CrPd4Au4 in I4/mmm, (110) surface, 11.9 Å film
functional: PBEsol
remark: not the ground state
work function φ: 5.20 eV

Au6CuIn2 in P42/mnm, (100) surface, 8.8 Å film
functional: HSE06
DOS within ~0.2 eV of E$_F$: 0.295 states/eV per atom

TaPt2 in Cmcm
functional: HSE06
remark: doubtful: it includes the strain energy of another functional's geometry
E$_{form}$: -0.94 eV per atom

ScPdAu4 in C2/m, (010) surface, 17.3 Å film
functional: HSE12s
remark: doubtful: it includes the strain energy of another functional's geometry
specific surface energy: 1.15 J/m²

chalcopyrite-type ZnSiP$_2$
functional: OFR2
calculated largest spacing between adjacent energy levels near the Fermi level: 1.367 eV
calculated E$_{LUMO}$ − E$_{HOMO}$: 1.367 eV
observed: band gap 2.13 eV (77 K, pseudodirect or indirect, weak, E perpendicular to c, possibly defect-related, absorption)

Fe$_4$Co$_3$Pd in I4/mmm
functional: r²SCAN
remark: doubtful: it relaxed to a cell whose proportions differ from the given one's by over 8%
lowest optical-branch frequency at the BZ center (negative for an imaginary mode): 137.0 cm^-1

SrAg4Zn in P-6m2
functional: optB86b-vdW
calculated E$_g$: 0.00 eV

Sc2IrAl in Fm-3m, neutral Al vacancy, 32-atom cell
functional: r²SCAN+SOC
DOS within ~0.4 eV of E$_F$: 0.405 states/eV per atom

AuAgF$_5$ in C2/c, Cd$_{Ag}$ defect, 1 in 4
functional: rev-vdW-DF2
total spin magnetic moment of the cell: 1 Bohr magnetons
largest atomic spin magnetic moment: 0.358 Bohr magnetons

Ba$_2$In$_3$Bi$_2$, (100)-oriented slab, about 12 Å thick (on the ordered crystal's own axes), with As for the outermost Bi
functional: r²SCAN
work function φ: 3.22 eV

Ga6PAs4Sb in Cm, neutral As-on-Ga antisite (site 6 of 6), 36-atom cell
functional: M05
calculated largest spacing between adjacent energy levels near the Fermi level: 1.534 eV
calculated E$_{LUMO}$ − E$_{HOMO}$: 1.534 eV

Ba$_2$NH in R3m, Vac$_{Ba}^{0}$ defect (site 1 of 2), 28-atom cell
functional: HSE06
calculated largest spacing between adjacent energy levels near the Fermi level: 1.215 eV
calculated E$_{LUMO}$ − E$_{HOMO}$: 0.713 eV
total spin magnetic moment of the cell: 2 Bohr magnetons
largest atomic spin magnetic moment: 0.451 Bohr magnetons

Hf2Zr3N5 in I4/mmm, (110) surface, 9.1 Å film
functional: PBEsol
work function φ: 2.18 eV

Ba$_2$MgAu$_4$Si$_3$ in P$\bar{4}$m2, Al$_{Si}$ defect (4-fold site), 1 in 12
functional: PBEsol
energy of substitution: -0.19 eV

Ni2AuIn2 in P3m1, Ag substituting for Ni (next to 6 Au, 2 In and 3 Ni), 1 in 12
functional: r²SCAN
DOS within ~0.4 eV of E$_F$: 0.507 states/eV per atom

KLi2SbSe4 in I-42m, (100) surface, 3.5 Å film
functional: PBEsol
calculated minimum vertical band gap: 1.861 eV

La2Ni2GeAs in P-6m2, neutral Ge interstitial, 24-atom cell, from the pure elements
functional: HSE06
remark: doubtful: it includes the strain energy of another functional's geometry
defect formation energy: 0.11 eV

YPt$_2$Sn in P6$_3$/mmc, (10$\bar{1}$0) surface plane, 11.7 Å film
functional: r²SCAN
mean nearest-neighbor separation: 2.726 Å
film thickness (nucleus to nucleus): 10.08 Å
shortest interatomic distance: 2.638 Å

Sr$_2$Pd$_3$InGe$_4$ in C222, Sb$_{Ge}$ defect (site 2 of 3), 1 in 12
functional: HSE06
DOS within ~0.4 eV of E$_F$: 0.350 states/eV per atom

α-PbO2-type SnO$_2$, (110) surface plane, 11.0 Å film
functional: BEEF-vdW
ionization energy: 7.45 eV
observed: SnO2 (P42/mnm): ionisation energy 8.6 eV

Hf$_6$NiSi$_2$ in P$\bar{6}$2m, Ge$_{Si}$ defect, 1 in 6
functional: PBEsol
energy of substitution: 0.09 eV

HfPdAgAl in F$\bar{4}$3m, (110) surface plane, 13.6 Å film
functional: r²SCAN
specific surface energy: 1.49 J/m²

UMoC$_2$ in Pnma, (001) surface plane, 16.5 Å film
functional: HISS
remark: doubtful: it includes the strain energy of another functional's geometry
specific surface energy: 3.30 J/m²

SnPbTi$_2$O$_6$ in I4mm
functional: r²SCAN
bulk modulus: 76 GPa

NbW$_3$Se$_7$Te in P3m1, Vac$_{Se}^{0}$ defect (site 4 of 7), 48-atom cell
functional: rVV10
DOS within ~0.4 eV of E$_F$: 0.192 states/eV per atom

RhSbSe in P213
functional: r²SCAN
calculated largest spacing between adjacent energy levels near the Fermi level: 0.875 eV
calculated E$_{LUMO}$ − E$_{HOMO}$: 0.875 eV

Mg$_2$Al$_2$Se$_5$ in P$\bar{3}$m1, Sn$_{Al}$ defect, 1 in 8
functional: LDA
remark: doubtful: it includes the strain energy of another functional's geometry
energy of substitution: 2.05 eV

GeSi$_5$ in P2/c, (001) surface plane, 12.3 Å film, hydrogen-capped
functional: SG4
conduction band minimum below the vacuum level: 3.88 eV

LiTlSSe in C2, P$_{S}$ defect, 1 in 10
functional: DD-RSH-CAM
calculated largest spacing between adjacent energy levels near the Fermi level: 1.580 eV
calculated E$_{LUMO}$ − E$_{HOMO}$: 1.580 eV
total spin magnetic moment of the cell: 1 Bohr magnetons
largest atomic spin magnetic moment: 0.542 Bohr magnetons

Ca$_4$LaY$_3$Te$_8$ in R$\bar{3}$m, Se$_{Te}$ defect (next to 3 Ca, 1 La and 2 Y), 1 in 16
functional: LDA
DOS within ~0.4 eV of E$_F$: 0.428 states/eV per atom

Ga$_6$AlAs$_7$ in Imm2
functional: r²SCAN
unit-cell edge length a: 4.011 Å
cell parameter along the b axis: 28.05 Å
lattice parameter c: 5.667 Å

NaAu$_3$Co$_4$O$_8$ in Imm2
functional: PBEsol
cell volume per atom: 10.8 Å3/atom